Computed values

With r2SCAN with spin–orbit coupling, we obtain for electrons in Li16Ta2ON8 [R-3] an absolute Seebeck coefficient S(T = 900 K) at doping level N = 1e+18 cm⁻³ of -700 μV K⁻¹, an absolute Seebeck coefficient S(T = 900 K) at doping level N = 1e+19 cm⁻³ of -502 μV K⁻¹, an absolute Seebeck coefficient S(T = 900 K) at doping level N = 1e+20 cm⁻³ of -305 μV K⁻¹ and an absolute Seebeck coefficient S(T = 900 K) at doping level N = 1e+21 cm⁻³ of -119 μV K⁻¹.
With r2SCAN with spin–orbit coupling, we obtain for holes in Ba2BiInS5 [Cmc21] an absolute Seebeck coefficient S(T = 900 K) at doping level N = 1e+18 cm⁻³ of 696 μV K⁻¹, an absolute Seebeck coefficient S(T = 900 K) at doping level N = 1e+19 cm⁻³ of 498 μV K⁻¹, an absolute Seebeck coefficient S(T = 900 K) at doping level N = 1e+20 cm⁻³ of 301 μV K⁻¹ and an absolute Seebeck coefficient S(T = 900 K) at doping level N = 1e+21 cm⁻³ of 110 μV K⁻¹.
With HSE06 with spin–orbit coupling, we obtain for holes in Sr4Ti3O10 [I4/mmm] an absolute Seebeck coefficient S(T = 900 K) at doping level N = 1e+18 cm⁻³ of 833 μV K⁻¹, an absolute Seebeck coefficient S(T = 900 K) at doping level N = 1e+19 cm⁻³ of 635 μV K⁻¹, an absolute Seebeck coefficient S(T = 900 K) at doping level N = 1e+20 cm⁻³ of 437 μV K⁻¹ and an absolute Seebeck coefficient S(T = 900 K) at doping level N = 1e+21 cm⁻³ of 241 μV K⁻¹.
Calculations on electrons in BiScO3 [Pnma] with HSE06 with spin–orbit coupling yield an absolute Seebeck coefficient S(T = 900 K) at doping level N = 1e+18 cm⁻³ of -779 μV K⁻¹, an absolute Seebeck coefficient S(T = 900 K) at doping level N = 1e+19 cm⁻³ of -580 μV K⁻¹, an absolute Seebeck coefficient S(T = 900 K) at doping level N = 1e+20 cm⁻³ of -382 μV K⁻¹ and an absolute Seebeck coefficient S(T = 900 K) at doping level N = 1e+21 cm⁻³ of -187 μV K⁻¹.
Calculations on conduction-band electrons in BaCaOSb₂Sr₂ [I4mm] with HSE06 with spin–orbit coupling yield an absolute Seebeck coefficient S(T = 900 K) at doping level N = 1e+18 cm⁻³ of -495 μV K⁻¹, an absolute Seebeck coefficient S(T = 900 K) at doping level N = 1e+19 cm⁻³ of -300 μV K⁻¹ and an absolute Seebeck coefficient S(T = 900 K) at doping level N = 1e+20 cm⁻³ of -131 μV K⁻¹.
Calculations on conduction-band electrons in Ag₂CaS₄Sn [I4̄2m] with HSE06 with spin–orbit coupling yield an absolute Seebeck coefficient S(T = 900 K) at doping level N = 1e+18 cm⁻³ of -478 μV K⁻¹, an absolute Seebeck coefficient S(T = 900 K) at doping level N = 1e+19 cm⁻³ of -283 μV K⁻¹ and an absolute Seebeck coefficient S(T = 900 K) at doping level N = 1e+20 cm⁻³ of -117 μV K⁻¹.
Calculations on conduction-band electrons in H₄Na₂Pt [I4/mmm] with HSE06 with spin–orbit coupling yield an absolute Seebeck coefficient S(T = 900 K) at doping level N = 1e+18 cm⁻³ of -559 μV K⁻¹, an absolute Seebeck coefficient S(T = 900 K) at doping level N = 1e+19 cm⁻³ of -362 μV K⁻¹ and an absolute Seebeck coefficient S(T = 900 K) at doping level N = 1e+20 cm⁻³ of -176 μV K⁻¹.
Calculations on conduction-band electrons in Co₃O₆Y [C2/m] with r2SCAN+U with spin–orbit coupling yield an absolute Seebeck coefficient S(T = 900 K) at doping level N = 1e+18 cm⁻³ of -842 μV K⁻¹, an absolute Seebeck coefficient S(T = 900 K) at doping level N = 1e+19 cm⁻³ of -643 μV K⁻¹, an absolute Seebeck coefficient S(T = 900 K) at doping level N = 1e+20 cm⁻³ of -445 μV K⁻¹ and an absolute Seebeck coefficient S(T = 900 K) at doping level N = 1e+21 cm⁻³ of -251 μV K⁻¹.
With HSE06 with spin–orbit coupling, we obtain for electrons in LaAg(CO3)2 [C2/c] an absolute Seebeck coefficient S(T = 900 K) at doping level N = 1e+18 cm⁻³ of -614 μV K⁻¹, an absolute Seebeck coefficient S(T = 900 K) at doping level N = 1e+19 cm⁻³ of -416 μV K⁻¹, an absolute Seebeck coefficient S(T = 900 K) at doping level N = 1e+20 cm⁻³ of -224 μV K⁻¹ and an absolute Seebeck coefficient S(T = 900 K) at doping level N = 1e+21 cm⁻³ of -78 μV K⁻¹.
Calculations on holes in Lu₄O₉Sr₃ [R32] with r2SCAN with spin–orbit coupling (remark: The holes are so heavy that they may hop rather than move in bands, which the calculation assumes) yield an absolute Seebeck coefficient S(T = 900 K) at doping level N = 1e+18 cm⁻³ of 849 μV K⁻¹, an absolute Seebeck coefficient S(T = 900 K) at doping level N = 1e+19 cm⁻³ of 651 μV K⁻¹, an absolute Seebeck coefficient S(T = 900 K) at doping level N = 1e+20 cm⁻³ of 453 μV K⁻¹ and an absolute Seebeck coefficient S(T = 900 K) at doping level N = 1e+21 cm⁻³ of 257 μV K⁻¹.
With HSE06 with spin–orbit coupling, we obtain for holes in Ba₃GeO₅ [P4̄3m] an absolute Seebeck coefficient S(T = 900 K) at doping level N = 1e+18 cm⁻³ of 848 μV K⁻¹, an absolute Seebeck coefficient S(T = 900 K) at doping level N = 1e+19 cm⁻³ of 649 μV K⁻¹, an absolute Seebeck coefficient S(T = 900 K) at doping level N = 1e+20 cm⁻³ of 450 μV K⁻¹ and an absolute Seebeck coefficient S(T = 900 K) at doping level N = 1e+21 cm⁻³ of 250 μV K⁻¹.
Calculations on conduction-band electrons in distorted antiperovskite AsCa₃N with HSE06 with spin–orbit coupling yield an absolute Seebeck coefficient S(T = 900 K) at doping level N = 1e+18 cm⁻³ of -599 μV K⁻¹, an absolute Seebeck coefficient S(T = 900 K) at doping level N = 1e+19 cm⁻³ of -402 μV K⁻¹, an absolute Seebeck coefficient S(T = 900 K) at doping level N = 1e+20 cm⁻³ of -213 μV K⁻¹ and an absolute Seebeck coefficient S(T = 900 K) at doping level N = 1e+21 cm⁻³ of -73 μV K⁻¹.
With HSE, we obtain for conduction-band electrons in cubic perovskite praseodymium orthoaluminate an absolute Seebeck coefficient S(T = 900 K) at doping level N = 1e+18 cm⁻³ of -580 μV K⁻¹, an absolute Seebeck coefficient S(T = 900 K) at doping level N = 1e+19 cm⁻³ of -382 μV K⁻¹, an absolute Seebeck coefficient S(T = 900 K) at doping level N = 1e+20 cm⁻³ of -194 μV K⁻¹ and an absolute Seebeck coefficient S(T = 900 K) at doping level N = 1e+21 cm⁻³ of -61 μV K⁻¹.
Calculations on conduction-band electrons in BiLuO₄ [P2/c] with r2SCAN with spin–orbit coupling (remark: The undoped crystal's own electrons and holes change the coefficient by 10 μV/K or more up to 10¹⁸ per cm³ at 900 K, and the second set's often at heavier doping and lower temperature too. Those values hang on the gap, and on giving electrons and holes the same relaxation time. r2SCAN usually makes a gap too narrow. HSE06 gives these bands a gap of 2.06 eV) yield an absolute Seebeck coefficient S(T = 900 K) at doping level N = 1e+18 cm⁻³ of -454 μV K⁻¹, an absolute Seebeck coefficient S(T = 900 K) at doping level N = 1e+19 cm⁻³ of -305 μV K⁻¹ and an absolute Seebeck coefficient S(T = 900 K) at doping level N = 1e+20 cm⁻³ of -135 μV K⁻¹.
Calculations on holes in In₂STe₂ [C2/m] with r2SCAN with spin–orbit coupling yield an absolute Seebeck coefficient S(T = 900 K) at doping level N = 1e+18 cm⁻³ of 647 μV K⁻¹, an absolute Seebeck coefficient S(T = 900 K) at doping level N = 1e+19 cm⁻³ of 450 μV K⁻¹, an absolute Seebeck coefficient S(T = 900 K) at doping level N = 1e+20 cm⁻³ of 258 μV K⁻¹ and an absolute Seebeck coefficient S(T = 900 K) at doping level N = 1e+21 cm⁻³ of 101 μV K⁻¹.
With HSE06 with spin–orbit coupling, we obtain for holes in YMgGa [P-62m] an absolute Seebeck coefficient S(T = 900 K) at doping level N = 1e+18 cm⁻³ of -27 μV K⁻¹, an absolute Seebeck coefficient S(T = 900 K) at doping level N = 1e+19 cm⁻³ of -27 μV K⁻¹, an absolute Seebeck coefficient S(T = 900 K) at doping level N = 1e+20 cm⁻³ of -22 μV K⁻¹ and an absolute Seebeck coefficient S(T = 900 K) at doping level N = 1e+21 cm⁻³ of 45 μV K⁻¹.
With r2SCAN with spin–orbit coupling, we obtain for conduction-band electrons in Bi₂BrO₄Y [P4/mmm] an absolute Seebeck coefficient S(T = 900 K) at doping level N = 1e+18 cm⁻³ of -491 μV K⁻¹, an absolute Seebeck coefficient S(T = 900 K) at doping level N = 1e+19 cm⁻³ of -296 μV K⁻¹ and an absolute Seebeck coefficient S(T = 900 K) at doping level N = 1e+20 cm⁻³ of -124 μV K⁻¹.
Calculations on holes in F₄SnZn [P1̄] with r2SCAN with spin–orbit coupling yield an absolute Seebeck coefficient S(T = 900 K) at doping level N = 1e+18 cm⁻³ of 731 μV K⁻¹, an absolute Seebeck coefficient S(T = 900 K) at doping level N = 1e+19 cm⁻³ of 532 μV K⁻¹, an absolute Seebeck coefficient S(T = 900 K) at doping level N = 1e+20 cm⁻³ of 335 μV K⁻¹ and an absolute Seebeck coefficient S(T = 900 K) at doping level N = 1e+21 cm⁻³ of 143 μV K⁻¹.
Calculations on conduction-band electrons in PS₂Se₂Y [P1̄] with HSE06 with spin–orbit coupling yield an absolute Seebeck coefficient S(T = 900 K) at doping level N = 1e+18 cm⁻³ of -686 μV K⁻¹, an absolute Seebeck coefficient S(T = 900 K) at doping level N = 1e+19 cm⁻³ of -488 μV K⁻¹, an absolute Seebeck coefficient S(T = 900 K) at doping level N = 1e+20 cm⁻³ of -292 μV K⁻¹ and an absolute Seebeck coefficient S(T = 900 K) at doping level N = 1e+21 cm⁻³ of -115 μV K⁻¹.
Calculations on conduction-band electrons in CaLu₂O₄ [Cmcm] with HSE06 with spin–orbit coupling yield an absolute Seebeck coefficient S(T = 900 K) at doping level N = 1e+18 cm⁻³ of -602 μV K⁻¹, an absolute Seebeck coefficient S(T = 900 K) at doping level N = 1e+19 cm⁻³ of -404 μV K⁻¹, an absolute Seebeck coefficient S(T = 900 K) at doping level N = 1e+20 cm⁻³ of -214 μV K⁻¹ and an absolute Seebeck coefficient S(T = 900 K) at doping level N = 1e+21 cm⁻³ of -68 μV K⁻¹.
Calculations on electrons in SrBiF7 [P21/m] with HSE06 with spin–orbit coupling yield an absolute Seebeck coefficient S(T = 900 K) at doping level N = 1e+18 cm⁻³ of -628 μV K⁻¹, an absolute Seebeck coefficient S(T = 900 K) at doping level N = 1e+19 cm⁻³ of -430 μV K⁻¹, an absolute Seebeck coefficient S(T = 900 K) at doping level N = 1e+20 cm⁻³ of -238 μV K⁻¹ and an absolute Seebeck coefficient S(T = 900 K) at doping level N = 1e+21 cm⁻³ of -78 μV K⁻¹.
Calculations on conduction-band electrons in C₄F₂O₂Tl [P1̄] with HSE06 with spin–orbit coupling yield an absolute Seebeck coefficient S(T = 900 K) at doping level N = 1e+18 cm⁻³ of -641 μV K⁻¹, an absolute Seebeck coefficient S(T = 900 K) at doping level N = 1e+19 cm⁻³ of -443 μV K⁻¹, an absolute Seebeck coefficient S(T = 900 K) at doping level N = 1e+20 cm⁻³ of -248 μV K⁻¹ and an absolute Seebeck coefficient S(T = 900 K) at doping level N = 1e+21 cm⁻³ of -69 μV K⁻¹.
With r2SCAN with spin–orbit coupling, we obtain for holes in trilithium tantalate (Li₃TaO₄) [P2/c] an absolute Seebeck coefficient S(T = 900 K) at doping level N = 1e+18 cm⁻³ of 870 μV K⁻¹, an absolute Seebeck coefficient S(T = 900 K) at doping level N = 1e+19 cm⁻³ of 672 μV K⁻¹, an absolute Seebeck coefficient S(T = 900 K) at doping level N = 1e+20 cm⁻³ of 474 μV K⁻¹ and an absolute Seebeck coefficient S(T = 900 K) at doping level N = 1e+21 cm⁻³ of 279 μV K⁻¹.
With r2SCAN with spin–orbit coupling, we obtain for conduction-band electrons in WZ indium(III) phosphide an absolute Seebeck coefficient S(T = 900 K) at doping level N = 1e+18 cm⁻³ of -349 μV K⁻¹, an absolute Seebeck coefficient S(T = 900 K) at doping level N = 1e+19 cm⁻³ of -177 μV K⁻¹ and an absolute Seebeck coefficient S(T = 900 K) at doping level N = 1e+20 cm⁻³ of -120 μV K⁻¹.
With r2SCAN with spin–orbit coupling, we obtain for holes in C₂H₆Ag₂N₁₂ [C2/c] (remark: The undoped crystal's own electrons and holes change the coefficient by 10 μV/K or more up to 10¹⁸ per cm³ at 600 K and up to 10¹⁹ at 900 K, and the second set's often at heavier doping and lower temperature too. Those values hang on the gap, and on giving electrons and holes the same relaxation time. r2SCAN usually makes a gap too narrow. HSE06 gives these bands a gap of 1.70 eV) an absolute Seebeck coefficient S(T = 900 K) at doping level N = 1e+18 cm⁻³ of 437 μV K⁻¹, an absolute Seebeck coefficient S(T = 900 K) at doping level N = 1e+19 cm⁻³ of 445 μV K⁻¹, an absolute Seebeck coefficient S(T = 900 K) at doping level N = 1e+20 cm⁻³ of 303 μV K⁻¹ and an absolute Seebeck coefficient S(T = 900 K) at doping level N = 1e+21 cm⁻³ of 129 μV K⁻¹.
With r2SCAN with spin–orbit coupling, we obtain for conduction-band electrons in PoYb [Fm3̄m] (remark: The undoped crystal's own electrons and holes change the coefficient by 10 μV/K or more up to 10²⁰ per cm³ at 300 K, up to 10²¹ at 600 K and up to 10²¹ at 900 K, and the second set's often at heavier doping and lower temperature too. Those values hang on the overlap, and on giving electrons and holes the same relaxation time. r2SCAN can close a real gap. HSE06 gives these bands a gap of 0.45 eV) an absolute Seebeck coefficient S(T = 900 K) at doping level N = 1e+18 cm⁻³ of -78 μV K⁻¹, an absolute Seebeck coefficient S(T = 900 K) at doping level N = 1e+19 cm⁻³ of -78 μV K⁻¹, an absolute Seebeck coefficient S(T = 900 K) at doping level N = 1e+20 cm⁻³ of -77 μV K⁻¹ and an absolute Seebeck coefficient S(T = 900 K) at doping level N = 1e+21 cm⁻³ of -69 μV K⁻¹.
With r2SCAN with spin–orbit coupling, we obtain for holes in CaNb2O6 [C2/m] an absolute Seebeck coefficient S(T = 900 K) at doping level N = 1e+18 cm⁻³ of 849 μV K⁻¹, an absolute Seebeck coefficient S(T = 900 K) at doping level N = 1e+19 cm⁻³ of 650 μV K⁻¹, an absolute Seebeck coefficient S(T = 900 K) at doping level N = 1e+20 cm⁻³ of 453 μV K⁻¹ and an absolute Seebeck coefficient S(T = 900 K) at doping level N = 1e+21 cm⁻³ of 262 μV K⁻¹.
With HSE06 with spin–orbit coupling, we obtain for conduction-band electrons in Cu₂MoO₄ [Fd3̄m] an absolute Seebeck coefficient S(T = 900 K) at doping level N = 1e+18 cm⁻³ of -851 μV K⁻¹, an absolute Seebeck coefficient S(T = 900 K) at doping level N = 1e+19 cm⁻³ of -653 μV K⁻¹, an absolute Seebeck coefficient S(T = 900 K) at doping level N = 1e+20 cm⁻³ of -455 μV K⁻¹ and an absolute Seebeck coefficient S(T = 900 K) at doping level N = 1e+21 cm⁻³ of -259 μV K⁻¹.
With r2SCAN with spin–orbit coupling, we obtain for holes in yttrium orthoscandate (YScO₃) [P6₃cm] an absolute Seebeck coefficient S(T = 900 K) at doping level N = 1e+18 cm⁻³ of 817 μV K⁻¹, an absolute Seebeck coefficient S(T = 900 K) at doping level N = 1e+19 cm⁻³ of 619 μV K⁻¹, an absolute Seebeck coefficient S(T = 900 K) at doping level N = 1e+20 cm⁻³ of 421 μV K⁻¹ and an absolute Seebeck coefficient S(T = 900 K) at doping level N = 1e+21 cm⁻³ of 227 μV K⁻¹.
With HSE06 with spin–orbit coupling, we obtain for holes in Ge₃O₈Zn₂ [C2/m] an absolute Seebeck coefficient S(T = 900 K) at doping level N = 1e+18 cm⁻³ of 772 μV K⁻¹, an absolute Seebeck coefficient S(T = 900 K) at doping level N = 1e+19 cm⁻³ of 574 μV K⁻¹, an absolute Seebeck coefficient S(T = 900 K) at doping level N = 1e+20 cm⁻³ of 376 μV K⁻¹ and an absolute Seebeck coefficient S(T = 900 K) at doping level N = 1e+21 cm⁻³ of 184 μV K⁻¹.
With r2SCAN with spin–orbit coupling, we obtain for electrons in LaLuO3 [Pnma] an absolute Seebeck coefficient S(T = 900 K) at doping level N = 1e+18 cm⁻³ of -811 μV K⁻¹, an absolute Seebeck coefficient S(T = 900 K) at doping level N = 1e+19 cm⁻³ of -613 μV K⁻¹, an absolute Seebeck coefficient S(T = 900 K) at doping level N = 1e+20 cm⁻³ of -415 μV K⁻¹ and an absolute Seebeck coefficient S(T = 900 K) at doping level N = 1e+21 cm⁻³ of -222 μV K⁻¹.
Calculations on holes in AlO₆ScW [P3̄1c] with HSE06 with spin–orbit coupling yield an absolute Seebeck coefficient S(T = 900 K) at doping level N = 1e+18 cm⁻³ of 849 μV K⁻¹, an absolute Seebeck coefficient S(T = 900 K) at doping level N = 1e+19 cm⁻³ of 650 μV K⁻¹, an absolute Seebeck coefficient S(T = 900 K) at doping level N = 1e+20 cm⁻³ of 452 μV K⁻¹ and an absolute Seebeck coefficient S(T = 900 K) at doping level N = 1e+21 cm⁻³ of 256 μV K⁻¹.